Calculated properties

orthorhombic MgScNO in Pmma
functional: r2SCAN+D3(BJ)-ATM
formation enthalpy: -2.46 eV/atom

rhombohedral CaAl2Bi2 in R-3m
functional: r2SCAN meta-GGA
D_calc: 5.594 g cm⁻³
avg. NN distance r_NN: 2.796 Å
a: 4.423 Å
unit-cell edge length c: 26.91 Å
⟨d⟩ from the Bi site to its 3 NNs: 2.795 Å

orthorhombic Cs2InP in Amm2
functional: revTPSS
volume: 41.7 Å3/atom

RbBaBi in P63/mmc
functional: GAM
elastic modulus C44: 12.40 GPa
Poisson's ratio ν_H in the Hill approximation: 0.242
speed of sound (longitudinal, polycrystalline): 2.380 km s⁻¹
speed of sound (shear waves, polycrystal): 1.389 km s⁻¹
Debye temperature (elastic): 127.1 K

PdIn2 in P4/nmm
functional: mBEEF
density of states within about 0.2 eV of the Fermi energy: 0.253 states/eV per atom

tetragonal TiSi4C5 in I-4
functional: revTPSS
formation enthalpy: -0.23 eV/atom

trigonal GeSi2 in P-3m1, pressure: 0.5 GPa
functional: HSE06 hybrid DFT
calculated minimum direct band gap: 1.971 eV

cubic SrPbAlNbO6 in F-43m
functional: OFR2
average electron effective mass: 1.06 m_e

Sr2GeSe3 in P-3m1
functional: r2SCAN meta-GGA
remark: doubtful
directionally averaged hole effective mass (harmonic mean): 0.993 m_e

Li2SiS3 in Imm2
functional: r2SCAN meta-GGA
D_calc: 1.993 g cm⁻³
avg. NN distance r_NN: 2.197 Å
a: 3.588 Å
b-axis length: 11.37 Å
unit-cell edge length c: 5.645 Å
⟨d⟩ from the Si site to its 4 NNs: 2.161 Å
experimental value: Li2SiS3 (equilibrium orthorhombic, Cmc21): density 1.97 g/cm³ (calculated from lattice parameters)

AgAlGeS4 in I-4
functional: AM05
volume: 22.4 Å3/atom

trigonal CsPbBiBr6 in P312, in the unit cell of CsPbBiCl6
functional: HISS
calculated bandgap energy: 4.13 eV